First-principles data

* Mo<sub>2</sub>O<sub>5</sub> [#15]: r²SCAN+U density 4.27 g/cm³, energy above competing phases 35 meV/atom
* Li3Co4Ni3Ga8 [Cmmm]: DFT-r2SCAN density 7.48 g/cm³, energy above competing phases 47 meV/atom, cohesive energy 3.62 eV/atom, states at Fermi level 0.48 per eV per atom